{"compound": "monoclinic C2Si3", "space_group": "C2/m", "method": "MACE-MPA-0 (machine-learned potential)", "cell volume per atom [Å^3/atom]": 11.8}
{"compound": "monoclinic PdNi3Pt2Si2 (palladium nickel platinum silicide)", "space_group": "Pm", "system": "on the lattice of PdNi3Ge2Si2", "method": "PBEsol", "remark": "doubtful", "D(E) averaged from about 0.2 eV below to about 0.2 eV above EF [states/eV per atom]": 0.352}
{"compound": "rhombohedral MgZn6Se7 (magnesium zinc selenide)", "space_group": "R3m", "method": "PET-MAD-S 1.6+D3(BJ) (machine-learned potential)", "GH [GPa]": 27.53, "polycrystalline Young's modulus (Hill) [GPa]": 71.76, "stiffness matrix element C11 [GPa]": 105.0, "stiffness matrix element C12 [GPa]": 41.74, "stiffness matrix element C13 [GPa]": 35.21, "stiffness matrix element C33 [GPa]": 113.6}
{"compound": "orthorhombic B2NAs", "space_group": "Imm2", "method": "r2SCAN", "remark": "doubtful: it includes the strain energy of another functional's geometry", "ΔHf [eV/atom]": 0.32}
{"compound": "cubic lead chloride", "space_group": "Fm-3m", "system": "+1.5% uniaxial strain along [110]", "method": "MACE-MPA-0 (machine-learned potential)", "strain energy [meV atom⁻¹]": 0.465, "σ_uniaxial (tensile > 0) [GPa]": 0.340}
{"compound": "CuInW2O8", "space_group": "P2", "method": "HSE06", "calculated minimum vertical band gap [eV]": 1.573}
{"compound": "tetragonal magnesium titanate", "space_group": "P4mm", "system": "at 5 GPa", "experiment": "MgTiO3 (geikielite, R-3) at ambient pressure: density 3.895 g/cm³ (299 K, X-ray cell volume)", "method": "r2SCAN", "a-axis length [Å]": 3.669, "cell parameter along the c axis [Å]": 4.327, "density ρ [g/cm3]": 3.426, "⟨dNN⟩ [Å]": 1.871, "shortest Mg–X distance (X in the first shell) [Å]": 2.047, "first-shell Mg bond distance (max.) [Å]": 2.047}
{"compound": "Sn2GeSiO6", "space_group": "R3", "method": "WC", "remark": "doubtful: it includes the strain energy of another functional's geometry", "ΔHf [eV/atom]": -1.88}
{"compound": "RhPt2", "space_group": "P-3m1", "system": "+2.25% biaxial strain in the (0001) plane", "method": "CHGNet 0.3.0 (machine-learned potential)", "lowest q = 0 optical phonon frequency ν_opt (minus sign if imaginary) [cm^-1]": 46.16}
{"compound": "BiSbS3", "system": "free-standing 2D crystal", "method": "PBE", "EA [eV]": 5.05}
{"compound": "WC-type niobium nitride", "system": "+0.5% uniaxial strain along [0001]", "method": "MACE-MPA-0 (machine-learned potential)", "strain energy [meV atom⁻¹]": 0.554, "σ_uniaxial (tensile > 0) [GPa]": 3.262}
{"compound": "CuSnO2", "space_group": "Imma", "system": "+2% biaxial strain in the (100) plane", "method": "PBEsol", "a-axis length [Å]": 5.291, "cell length b [Å]": 5.518, "cell parameter along the c axis [Å]": 9.457, "density ρ [g/cm3]": 5.154, "⟨dNN⟩ [Å]": 2.014, "shortest O–X distance (X in the first shell) [Å]": 1.938}